DFT results

[PBEsol] Pt7Ga2Sn (space group I4/mmm), (100) surface, 6.1 Å film: work function Φ = 5.1 eV
[HSE03] Al2Se3 (space group Imm2), (110) surface, 7.3 Å film: calculated band gap = 3.2 eV [measured: bulk Al2Se3 (wurtzite, P63mc): band gap 3.1 eV (298 K)]
[HSE06] hexagonal Ni2La2GeAs (space group P-6m2, hexagonal), Si_Ge, on 1 of 4 sublattice sites: substitution energy E_sub = 0.1 eV
[r2SCAN] orthorhombic CdPb2S3(001) (space group Cmcm, orthorhombic), 5.8 Å thick: calculated lowest direct band-gap energy E_dir = 2.147 eV
[PBEsol] HfZr2Cu (space group P4/mmm), (110) surface, 11.1 Å film: surface energy σ = 1.9 J/m²
[r2SCAN] tetragonal MoNb (space group P4/nmm, tetragonal): a = 4.549 angstrom, c = 6.442 angstrom, ρ_calc = 9.410 g/cm3, mean nearest-neighbour (NN) spacing = 2.773 angstrom, minimum distance between any two atoms = 2.760 angstrom
[rVV10] rhombohedral TaZr2Se6 (space group R-3, rhombohedral), ultrathin sheet, 1-layer slab: cleavage energy E_cl = 0.4 J/m²
[BLYP] MgHfZrZn (space group P4mm), (110) surface, 6.5 Å film: average DOS within approximately ±0.2 eV of the Fermi level = 1.067 states/eV per atom